Calculated properties

In₆NBr₃ (space group Fm3̄m) | PBE+D4 | mean atomic volume: 33 A^3/atom
ordered CdAl₁.₅Ga₀.₅S₄ (space group C2) | DFT (r2SCAN) | mean atomic volume: 23 A^3/atom